{"formula": "Zr4AsSe5", "sg": "C2/m", "case": "+1.2% biaxial strain in the (001) plane", "xc": "HSE06", "density of states N(E) averaged over approximately E_F ± 0.2 eV [states/eV per atom]": 0.310, "E(ε) − E(0) [meV/atom]": 3.266, "average of the two in-plane principal stresses (tension taken as positive) [GPa]": 1.805}